Simulation summary

## reaction chd* → cyclo[CH2CHCHCHCHCH]* + H* on Ru(0001) precovered with 11.8 F per nm², 1.02 nm² cell, chd: 1,3-cyclohexadiene
harmonic transition-state theory on optB88-vdW//rev-vdW-DF2 results
remark: the same calculation in rev-vdW-DF2 missed its lab check on clean surfaces' barriers; the barrier may be too low, as DFT didn't follow the whole path; any barrier to entering the layer is left out; may be too fast, as any rise to the separated fragments isn't counted
log10 of the probability of reaction per impinging gas molecule at 300 °C, provided the layer does not block it: 0.0

## the reaction CH3OH* → CH3* + OH* on Mo(110) precovered with 1.7 C6H6 per nm², 1.75 nm² cell
harmonic transition-state theory on optB88-vdW//rev-vdW-DF2 results
remark: the same calculation in rev-vdW-DF2 missed its lab check on clean surfaces' barriers; the program warned about an electronic state; any barrier to entering the layer is left out
log10 of the probability of reaction per impinging gas molecule at 300 °C, provided the layer does not block it: -3.1